elementary step CH3CH(CH3)OH* → CH3CH(CH2)OH* + H* on EtCp-covered Ir(111) (1.9 EtCp nm⁻²), 1.61 nm² surface supercell; harmonic transition-state theory on r2SCAN+rVV10//rev-vdW-DF2 (remark: the same calculation in rev-vdW-DF2 missed its lab check on clean surfaces' barriers; may be too fast, as any rise to the separated fragments isn't counted); log10 of the forward rate constant in s⁻¹ at 200 °C: 5.1; log10 of the forward rate constant in s⁻¹ at 300 °C: 6.3; log10 of the forward rate constant in s⁻¹ at 400 °C: 7.1
amorphous multicomponent oxide with In, Ga and Zn cations in a mole ratio of 1:1:2, O atom (bonded to 2 In and 1 Ga; 3.49 Å from the defect) at an O vacancy (charge 0; the missing O was bonded to 1 In, 1 Ga and 2 Zn; nearest metals Ga at 1.6 Å, In at 1.6 Å, Zn at 2.7 Å, Zn at 2.9 Å and Ga at 3.1 Å); DFT (r2SCAN) (remark: such values missed their lab check; a learned potential made the glass; the sign means little, as η is near 1); nuclear quadrupole coupling constant C_Q of ¹⁷O: 4.12 MHz; EFG asymmetry parameter η: 0.98
HfO2:In (Pca2₁, 6.25% cation-site substitution, 1.56% of O sites vacant for charge balance), 0% biaxial strain relative to the polar phase's (001) plane, lowest-energy orientation for this phase, one Hf30In2O63 SQS cell; DFT (LDA) (remark: not checked against measurements); ΔE vs. polar Pca21 film: 0.0 meV per formula unit
amorphous In-Ga-O with In:Ga = 2:1, O atom (bonded to 2 In and 1 Ga; 3.53 Å from the defect) at interstitial H (charge -1; as a hydroxyl; nearest metals In at 2.4 Å, Ga at 2.4 Å, In at 2.6 Å, In at 2.6 Å and In at 3.1 Å); DFT (r2SCAN) (remark: such values missed their lab check; a learned potential made the glass; metals trap two of the electrons, and in HSE06 such forms are almost never as stable as charge +1; includes a lasting rearrangement of the glass); nuclear quadrupole coupling constant C_Q of ¹⁷O: 5.66 MHz; EFG asymmetry parameter η: 0.40